DFT results

crystal & symmetry & theory & result \\
\hline
SnPt$_{6}$Rh$_{2}$ & P4$_{2}$/mnm, No. 136 & r²SCAN & occupation n_4d per Rh atom 8.3; DOS-weighted average of E − E$_{F}$ over occupied Rh 4d states -2.46 eV; occupation n_5d per Pt atom 8.9; DOS-weighted average of E − E$_{F}$ over occupied Pt 5d states -3.48 eV; occupation n_5s per Sn atom 1.3; DOS-weighted average of E − E$_{F}$ over occupied Sn 5s states -9.06 eV \\
TlCs$_{2}$TeSe & P2$_{1}$/m, No. 11 & r2SCAN+rVV10 & real part of the dielectric function at 633 nm 5.0; imaginary part of the dielectric function at 633 nm 1.5 \\